| Formula | System | Method | Remark | Harmonic O-H stretch wavenumber [cm-1] | O-H bond length [Å] | Bader charge of H [e] |
|---|---|---|---|---|---|---|
| H interstitial in low-density amorphous InGaZnO4 (5.53 g/cm³) | charge +1 (hydroxyl), O–In bond lengths 2.18, 2.30 and 2.35 Å, H to next O 2.0 Å | DFT-r2SCAN | a learned potential made the glass; this method's wavenumbers just missed their lab check | 3523 | 0.977 | 0.60 |
| H_i defect in amorphous In-Ga oxide, cation ratio In:Ga = 1:1 | q = +1, hydroxyl site: O coordinated by In (2.07 Å), In (2.18 Å), next O 1.77 Å away from H | DFT-r2SCAN | a learned potential made the glass; this method's wavenumbers just missed their lab check | 3382 | 0.982 | 0.61 |